Computed values

At the rev-vdW-DF2 level, the reaction AlH3(N(CH3)3)* → AlH3* + N(CH3)3* on Al-terminated Al3Ti(110) precovered with 3.6 CH3CH(CH3)O per nm² (surface cell area 1.4 nm²) (remark: this method missed its lab check on clean surfaces' barriers; the layer rearranges into a higher form than its reference, and a lower one may exist; the barrier may be far too high, as the top wasn't joined to the reactant; no saddle, as the path falls straight to the products) shows an energy of the proposed path's top above the adsorbed reactant of 0.66 eV and an energy of the proposed path's top relative to the gas-phase reactant of -0.13 eV.
According to r²SCAN, an O atom (bonded to 3 Ga; 3.11 Å from the defect) at interstitial H (charge -1; as a hydroxyl; nearest metals Zn at 2.3 Å, Ga at 2.4 Å, Ga at 2.5 Å, Zn at 2.6 Å and Ga at 3.3 Å) in amorphous Ga-Zn oxide (Ga:Zn = 2:1) (remark: such values missed their lab check; a learned potential made the glass; it may ionize in a larger cell; metals trap two of the electrons) has a quadrupole coupling C_Q of ¹⁷O of 5.49 MHz and a field-gradient asymmetry η of 0.62.
According to RPBE//r²SCAN+rVV10, the etch step *NH + HF(g) → F (on 1 Mo) + *NH-H (HF splitting its H-F bond; once the site has reacted with 1 HF) on unmodified β-Mo2N(001) surface (1.44 nm² surface cell) (remark: not checked against measurements; a higher saddle may lie on the way; its electronic state is in doubt; r2SCAN+rVV10's magnetism here may be an artefact; the saddle covers only a later part of the step; the surface is metastable, as it has a lower form) has an activation barrier (from the adsorbed state) of 0.65 eV and a transition-state energy (relative to the separated reactants) of 0.30 eV.
According to GGA-PBEsol, the band of the O-H stretch of OH bonded to Ga (one mode per cell) at the reacting site after the step O-H* + O-AlMe2* → (O)2AlMe* + CH4 (earlier: AlMe3 monomer binds at O-H and loses Me as CH4) on amorphous InGaZnO4 with 6.9 OH per nm² (1.2 nm² cell) (remark: one small patch, and a learned potential made the glass; another conformer than in r2SCAN+rVV10; the product may have lower forms) has a mean length of the stretching bonds of 0.972 Å.
According to HSE06 on r²SCAN geometries, an O atom (bonded to 1 In and 3 Ga; to 3 Ga without the defect; 3.61 Å from the defect) at an O vacancy holding two H (charge +2; as one H on metal and a hydroxyl; the missing O was bonded to 2 In and 1 Ga; nearest metals Ga at 1.9 Å, In at 2.3 Å, In at 2.4 Å, In at 3.4 Å and Ga at 3.5 Å) in non-crystalline In-Ga oxide of metal composition In:Ga = 1:2 (remark: such values missed their lab check; a learned potential made the glass; includes a lasting rearrangement of the glass) has a quadrupole coupling C_Q of ¹⁷O of -5.54 MHz.
According to HSE06 ΔSCF on r²SCAN+rVV10 geometries, a C atom (in a molecule with no bond to the surface; bonded to 2 H, N and C) of intact adsorbed (3-aminopropyl)triethoxysilane on β-Si3N4 (0001) facet functionalized with NH2 at 6.0/nm² and NH at 6.0/nm² (θ = 0.67 nm⁻²) (remark: its lab check passed, but had no case like this) has a core-level C 1s binding energy (from the vacuum level of the adsorbate-free surface, calibrated to one measured line) of 290.01 eV.
At the BEEF-vdW on rescaled rev-vdW-DF2 geometries level, magnesium replacing one silicon atom 2.3 Å beneath the tetragonal MoSi2(110) surface terminated by molybdenum and silicon (remark: the same calculation in rev-vdW-DF2 missed its lab check on pure metals) shows a substitution energy (Mg taken from solid Mg, Si returned to solid Si) of 1.58 eV and a segregation energy (from the like site 4.5 Å deep, negative if this site is favored) of 0.05 eV.
According to r²SCAN, the bcc Mo Σ11 (332)[1-10] symmetric tilt grain boundary containing Pd (substitutional at the most compressed Mo site, one solute per 0.93 nm²) (remark: this method missed its lab check) has a segregation energy from a substitutional site in bulk Mo (negative if bound) of 0.20 eV.
According to rev-vdW-DF2, *AlI2 + *NiCl2 → *AlClI2 + *NiCl on Al-terminated Ni2Al3(10-11) (remark: this method missed its lab check; close to its periodic image, so may depend on the cell's size; the barrier may be far too high, as the top wasn't joined to the reactant; no saddle, as the path falls straight to the products) has an energy of the proposed path's top above the separately adsorbed reactants of 0.48 eV.
At the LC-ωPBE-D3(BJ)/SMD//B3LYP-D4 level, the aqueous cleavage of the Si-N bond of Si(OSiH3)3-NHSiH3 (a cluster model of silicon oxynitride) by F⁻ with NH4⁺ (3 further explicit waters, etchant at 1 mol/L, its parts already together, associative path) (remark: this method missed its lab check) shows a Gibbs energy of the product complex relative to the separated reactants (25 °C) of 7.6 kJ/mol.
According to PBEsol on HSE06 geometries, a Ti_Hf-v_O pair in ferroelectric orthorhombic hafnium dioxide (charge +1, spin 1/2, on the O site with 4 Hf at a mean 2.18 Å, about C1 symmetry, nucleus: O with 2 Hf at 2.03 to 2.09 Å and 1 Ti at 2.04 Å, 2.04 Å from the atom with the most spin) (remark: the electron may be partly the host's own) has an isotropic ¹⁷O hyperfine coupling a of 1.88 MHz, an axial ¹⁷O hyperfine coupling b (A∥ = a + 2b) of -2.22 MHz, a quadrupole coupling eQVzz/h of ¹⁷O of 1.28 MHz and a net spin on the atom (in its Voronoi cell) of 0.014 electrons.
At the r²SCAN level, GeTe [R3m] (polar rhombohedral structure, in tension along [2-1-13], other stresses relaxed) shows a stiffness of the softest long-wavelength acoustic wave (at 8.8% tensile strain) of 2.8 GPa.
At the ωB97M-V//ωB97X-D3(BJ) level, the entrance complex for the Si(OCH2)(OCH3)3 + OH abstraction channel of the gas-phase O + Si(OCH3)4 reaction (2S+1 = 3) (remark: not checked against measurements) shows an enthalpy at 298 K relative to the separated reactants of -8.4 kJ/mol.
At the r²SCAN with a full core hole level, the mean spectrum of 8 random O atoms in non-crystalline In-Zn oxide of metal composition In:Zn = 2:1 (no defects, quench #2, broadening = 1 eV, energy calibrated to expt. ZnO peak) (remark: such values missed their lab check; a learned potential made the glass) shows an onset of the O K-edge absorption (where the cross-section reaches 0.25 Mb) of 531.43 eV, a centroid of the O K-edge absorption (over 528 to 548 eV) of 538.39 eV, a peak energy of the O K-edge absorption (1st of 2 peaks) of 533.2 eV and a peak energy of the O K-edge absorption (2nd of 2 peaks) of 537.4 eV.
According to PBE0-D4//rev-vdW-DF2, solid Eu(C4H14NSi2)3(thf)2 (C4H14NSi2 has SMILES C[SiH](C)[N-][SiH](C)C) (molecular crystal, sp. gr. P21/c, Z(primitive) = 4) (remark: the same calculation in rev-vdW-DF2 missed its lab check on differences between like compounds) has a static sublimation energy (no vibrations) of 146.7 kJ/mol, a sublimation enthalpy at 298 K (estimated as the static energy minus 2RT) of 141.7 kJ/mol and a D4 dispersion part of the static sublimation energy of 168.5 kJ/mol.
According to r²SCAN, an O atom (bonded to 2 In and 1 Ga; 3.90 Å from the defect) at an O vacancy holding one H (charge +1; as H on metal; the missing O was bonded to 2 In and 1 Ga; nearest metals Ga at 2.0 Å, In at 2.1 Å, In at 2.2 Å, In at 3.4 Å and In at 3.6 Å) in non-crystalline In-Ga oxide of metal composition In:Ga = 2:1 (remark: such values missed their lab check; a learned potential made the glass; includes a lasting rearrangement of the glass) has a quadrupole coupling C_Q of ¹⁷O of 3.66 MHz and a field-gradient asymmetry η of 0.80.
According to ωB97M-V//ωB97X-D3(BJ), the gas-phase fragmentation of precursor ion [InBr3(C2H4)]⁻ (a loose complex) to product ion [InBr2(C2H4)]⁻ by neutral loss of Br (remark: not checked against measurements) has a dissociation energy at 0 K of 2.20 eV.
According to DD-r²SCAN, a Bi_Ti center in anatase titanium(IV) oxide (total spin moment of 0 μB in the +1 charge state and 1 μB in the 0 charge state) (remark: one charge is never the lowest (negative U); such values missed their lab check) has a vertical photoionization energy (electron release from charge 0) of 1.92 eV.
At the r²SCAN level, a Ga atom (bonded to 4 O; 3.74 Å from the defect) at an O vacancy holding one H (charge -1; as H on metal; the missing O was bonded to 1 In and 3 Ga; nearest metals Ga at 1.8 Å, Ga at 2.0 Å, In at 2.5 Å, Ga at 2.5 Å and Ga at 3.1 Å) in a-InGaZnO (In:Ga:Zn = 1:4:1) (remark: not checked against measurements; a learned potential made the glass; metals trap two of the electrons, and in HSE06 such forms are almost never as stable as charge +1; without the cell's charged background, about 0.2 eV higher per unit of positive charge; with the core hole its sign may differ) shows an initial-state Ga 1s binding-energy shift (relative to its element's mean in the defect-free film) of -0.10 eV and an initial-state Ga 1s binding-energy shift (relative to the same atom without the defect) of -0.04 eV.
At the ωB97M-V/SMD//B3LYP-D4 with 12 explicit outer waters level, the solution-phase equilibrium C2H8N2 + [Sn(C2H9N2)(OH)(H2O)2]²⁺ ⇌ [Sn(C2H8N2)(C2H9N2)(OH)]²⁺ + 2 H2O (solvent: water) (ligand, in any protonation state: ethylenediamine) (remark: this method missed its lab check; the method's mean absolute error on like measurements is 2.5 log units; a structure keeps a stray imaginary mode) shows a log10 of the binding constant at 25 °C of 6.2 and a standard Gibbs energy of reaction at 25 °C of -35.6 kJ/mol.
According to r²SCAN+rVV10, the reaction B2H6(g) → BH3* + BH3(g) (dissociative adsorption) at two neighbouring rebonded atoms at a step's foot (bare Ge and bare Ge) on otherwise hydrogen-covered silicon (001)-(2×1) surface with SB steps in the rebonded configuration (4.73 nm² surface cell) (remark: not checked against measurements) has an adsorption energy before reaction (negative if bound) of -0.23 eV and a reaction energy (from the separated reactants to the separated products) of 0.76 eV.
At the PBE0-D3(BJ)//ωB97X-D3(BJ) level, the gas-phase dissociative ionization e⁻ + GeCl2(NMe2)2 → GeCl2(NMe2) + NMe2⁺ (rearranged) + 2 e⁻ (remark: not checked against measurements) shows a thermochemical threshold energy at 0 K of 8.70 eV.
At the GGA-PBEsol level, Cu substituting for Ta at the (11-21) twin boundary in WC-type TaN (one solute atom per 0.66 nm²) (remark: not checked against measurements) shows a Rice-Wang change in the work of separation per solute atom (negative if embrittling) (solute at its most stable site on either fracture surface) of -2.96 eV.
At the level of a mean-field microkinetic model on rev-vdW-DF2 (worse than guessing on published processes), MeCpPtMe3/O2 thermal ALD of Pt on Pt(111) (doses: 10 Pa for 2 s then 100 Pa for 10 s, with 5 s purges) (remark: this model missed its lab check; the model has no sink for the precursor's carbon, so any that stays limits growth; no growth of Pt, with solid C favoured; that may be false, as this functional puts deposition too far uphill; not yet steady) shows a net Pt growth per cycle (100 °C) of 0.0092 atoms/nm².
At the LDA level, the antipolar Pbca phase of Hf0.5Zr0.5O2 with Sc substituted on 12.5% of the cation sites and 3.12% of the O sites vacant for charge compensation (polar-phase (111) in-plane lattice, ε_∥ = 0%, this phase in its lowest-energy epitaxial orientation, single quasirandom Hf14Zr14Sc4O62 supercell) (remark: not checked against measurements) shows a shortest edge of the pseudocubic cell of 4.969 Å, a middle edge of the pseudocubic cell of 5.041 Å and a longest edge of the pseudocubic cell of 5.159 Å.
At the PBE0-D3(BJ) on r²SCAN+rVV10 geometries level, one H2 molecule in glassy Y2O3 (most stable site in a single supercell, center 1.78 Å from the nearest unperturbed host atom, shortest guest–host distance d(H–O) = 1.99 Å) (remark: not checked against measurements; a learned potential made the glass; bonds of the glass change; for the intact gas, which may also react with the glass; counted from a lower form of the glass) shows a solution energy (from the free gas, negative if bound) of -0.07 eV.
According to HSE06 ΔSCF on r²SCAN+rVV10 geometries, an Al atom (in C2H6AlO; bonded to O and C, and to 2 O of the surface) of the adsorbed product of the step O-AlEt2* + H2O → O-AlEt(OH)* + C2H6 (earlier: AlEt3 monomer binds at O-H and loses Et as C2H6) on hydroxylated hexagonal La2O3(0001) (10.0 OH/nm²) (θ = 0.83 nm⁻²) (remark: its lab check passed, but had no case like this; one of several forms of this termination; the surface is metastable, as it has a lower form; its calibration, in a metal, may not carry over; the product may have lower forms; a little less sure, as it converged slowly) has a core-level Al 2p3/2 binding energy (from the vacuum level of the adsorbate-free surface, calibrated to one measured line) of 76.88 eV.
According to r²SCAN+rVV10, wurtzite Zn0.67Mg0.33O with Ce on 4.17% of the cation sites and compensating vacancies on 4.17% of the cation sites (stress-free, one quasi-random Zn28Mg16Ce2O48 cell, lowest unconstrained path found for polarization reversal in 48 formula units) (remark: not checked against measurements) has a switching barrier of 24.9 meV per formula unit.
According to HSE, a C vacancy near the interface of Al2O3 on 4H-SiC(0001) (1.4 Å into the 4H-SiC from interface 1, the Si face, (0001), of 4H-SiC against Al2O3, at a site bonded to 4 Si) (remark: one site in one model; a metastable level; the defect moves or rebonds away from this site; this method missed its lab check; includes rebonding) has a vertical level above valence band of 4H-SiC (charge 0 to +1) of 0.43 eV, a relaxation energy after the vertical transition (charge 0 to +1) of 1.37 eV and a mass-weighted displacement ΔQ between the charge states (+1/0) of 12.8 amu^½ Å.
At the DD-RSH-CAM level, a Br_O center in rhombohedral lead zirconate titanate 50/50 [R3m, No. 160] (occupying the 9b position, with site-to-neighbor distances to 1 Ti and 1 Zr averaging 2.05 Å) (remark: this charge state isn't settled) shows a distance from the Br atom to its nearest neighbour, Ti (charge +1) of 2.44 Å, a displacement of the Br atom from the lattice site (charge +1) of 0.32 Å, a distance from the Br atom to its nearest neighbour, Ti (charge 0) of 2.39 Å and a displacement of the Br atom from the lattice site (charge 0) of 0.33 Å.
At the harmonic transition-state theory on rev-vdW-DF2 level, the reaction Rh(EtCp)(cod)* + O* → Rh(cyclo[CCH2CH2CHCHCH2CH2CH])(EtCp)* + OH* on Rh(100) (cod: 1,5-cyclooctadiene) (remark: this method missed its lab check on barriers; an adsorbed state has a lower form, perhaps behind a barrier) shows a log10 of the forward rate constant in s⁻¹ (200 °C, per site at unit coverages) of 1.0, a log10 of the forward rate constant in s⁻¹ (300 °C, per site at unit coverages) of 3.0 and a log10 of the forward rate constant in s⁻¹ (400 °C, per site at unit coverages) of 4.4.
At the r²SCAN level, an In atom (bonded to 5 O; 3.47 Å from the defect) at interstitial H (charge -1; as a hydroxyl; nearest metals In at 2.4 Å, In at 2.5 Å, In at 2.7 Å, In at 2.9 Å and In at 2.9 Å) in non-crystalline In2O3 (remark: such values missed their lab check, which had only other elements; a learned potential made the glass; it may ionize in a larger cell; metals trap two of the electrons, and in HSE06 such forms are almost never as stable as charge +1; includes a lasting rearrangement of the glass) shows a quadrupole coupling C_Q of ¹¹⁵In of 372 MHz and a field-gradient asymmetry η of 0.22.